First-principles data

With PET-OMat-S (machine-learned potential), we obtain for Ca3NbN3 (Cmcm, No. 63) a bulk modulus of 78 GPa.
With GGA-PBEsol, we obtain for Sc3CoAl3Ge2 (P-62m) a bulk modulus of 110 GPa.